At the r2SCAN ΔSCF on r2SCAN+rVV10 geometries level, an N atom (bonded to 2 C and Sn; one of 2 alike) of intact adsorbed Sn(NMe2)4 on clean GaAs(110) surface (0.74 nm⁻² coverage) (remark: not checked against measurements; partly dissociated, with a bond stretched by over 18%) shows a core-level N 1s binding-energy shift (relative to N bonded to 2 C and Sn in gaseous Sn(NMe2)4) of -0.84 eV, an initial-state part of the N 1s shift (relative to N bonded to 2 C and Sn in gaseous Sn(NMe2)4) of 0.83 eV and a final-state (screening) part of the N 1s shift (relative to N bonded to 2 C and Sn in gaseous Sn(NMe2)4) of -1.67 eV.
According to RPBE//rev-vdW-DF2, Al(CH3CH(CH2)CH3)3Cl* decomposition to Al(CH3CH(CH2)CH3)3* + Cl* on the Al termination of RuAl(100) (remark: this method puts whole depositions too far uphill) has a reaction energy (each species adsorbed separately) of 0.17 eV.
According to HSE06, a magnesium substitutional on boron next to antisite nitrogen on the boron sublattice (MgB–NB) in h-BN [P6_3/mmc] (charge state +2, C1 symmetry, experimental lattice parameters) has a bond length N-N (the shortest at the defect) of 1.268 Å.
At the HSE06 level, a calcium substitutional on hafnium next to a tin substitutional on hafnium (CaHf–SnHf) in monoclinic HfO2 (charge -1, spin 1/2, about C1 symmetry, nucleus: Sn with 6 O at 2.00 to 2.13 Å, part of the defect, 2.0 Å from the atom with the most spin) (remark: this charge is never the stable one) shows a net spin on the atom (in its Voronoi cell) of -0.007 electrons, a net s spin on the atom (in its PAW sphere) of -0.003 electrons, a net p spin on the atom (in its PAW sphere) of -0.006 electrons, a net d spin on the atom (in its PAW sphere) of -0.002 electrons and a net f spin on the atom (in its PAW sphere) of 0.001 electrons.
According to HSE06, a sodium substitutional on copper next to a zinc substitutional on copper (NaCu–ZnCu) in cuprite Cu2O (charge-state-specific ground-state geometry) (remark: the supercell may bias an open shell's anisotropy; not checked against measurements) has a slope of the formation energy with tensile biaxial strain in the (001) plane (charge 0, minimum over orientations) of -22 meV/%, a slope of the formation energy with tensile biaxial strain in the (001) plane (charge 0, maximum over orientations) of -16 meV/%, a slope of the formation energy with tensile strain under uniaxial stress along [110] (charge 0, minimum over orientations) of -15 meV/% and a slope of the formation energy with tensile strain under uniaxial stress along [110] (charge 0, maximum over orientations) of 0 meV/%.
At the HSE06 on r2SCAN geometries level, an In atom (bonded to 6 O; 3.72 Å from the defect) at interstitial H (charge -1; as H on metal; nearest metals In at 1.8 Å, In at 2.7 Å, Zn at 2.8 Å, Zn at 2.9 Å and Zn at 3.5 Å) in a-InGaZnO (In:Ga:Zn = 2:1:1) (remark: such values missed their lab check, which had only other elements; a learned potential made the glass; usually not the lowest form at this charge) shows a quadrupole coupling C_Q of ¹¹⁵In of 115 MHz.
At the RPBE//rev-vdW-DF2 level, the reaction of adsorbed MoI2 with adsorbed H to form adsorbed MoI and adsorbed HI on the Si-terminated (110) facet of Mo5Si3 (remark: this method puts whole depositions too far uphill) shows a reaction energy (each species adsorbed separately) of 2.47 eV.
At the r2SCAN+rVV10 level, the etch step (*N)2(*NH)SiF + H2O(g) → (*N)2SiF(OH)···*NH2 (H2O adding across the Si-N back bond (to *NH)) on non-crystalline Si3N4 with surface concentrations [NH2] = 4.3 nm⁻² and [NH] = 4.3 nm⁻² (Si centre, starting bond lengths Si–F 1.61 Å, Si–N 1.70, 1.78 and 1.82 Å, surface area per cell 1.16 nm²) (remark: one patch of a glass that a learned potential made; one site of one small amorphous model; the surface is metastable, as it has a lower form) shows a Hirshfeld charge of the reacting N atom (at the transition state) of -0.27 e, a Hirshfeld charge of the reacting O atom (at the transition state) of -0.26 e and a Hirshfeld charge of the reacting H atom (at the transition state) of 0.10 e.
At the optB88-vdW//rev-vdW-DF2 level, the SiH3–H bond-breaking step SiH4* → SiH3* + H* on Si-terminated NbSi2(10-12) with 7.8 CH3O nm⁻² preadsorbed (1.53 nm² surface supercell) (remark: the same calculation in rev-vdW-DF2 missed its lab check on clean surfaces' barriers; the surface itself rearranges; the layer rearranges into a higher form than its reference, and a lower one may exist; no saddle was found on the path; it binds differently on the clean surface) shows an energy of the proposed path's top less that on the clean surface, both relative to the gas of 1.11 eV.
According to ωB97M-V//ωB97X-D3(BJ), the vapor-phase protonolysis MeCpRh(chd) + CH3OH → Rh(CH3O)(chd) + MeCpH (MeCpH: 1-methylcyclopentadiene, chd: 1,3-cyclohexadiene) (remark: this method missed its lab check on transition metals' reaction enthalpies) has a reaction enthalpy at 298 K of 180.7 kJ/mol, a Gibbs energy of reaction at 100 °C and 1 bar of 169.4 kJ/mol, a Gibbs energy of reaction at 200 °C and 1 bar of 166.9 kJ/mol, a Gibbs energy of reaction at 300 °C and 1 bar of 164.6 kJ/mol and a Gibbs energy of reaction at 400 °C and 1 bar of 162.4 kJ/mol.
At the r2SCAN level, an extra Y atom in organosilicate glass (SiCOH) with one methyl group to three Si (charge +2, mean over cells' lowest sites) (remark: this method missed its lab check; the glass is a bond-switching model) shows a distance from Y to its nearest atom of 2.14 Å.
At the binary-encounter-Bethe (BEB) theory on Hartree-Fock orbitals with an ωB97M-V threshold level, gaseous PMe2(OiPr) (name: isopropoxydimethylphosphine) (remark: not checked against measurements) shows an electron energy at the peak of the ionization cross section of 76 eV.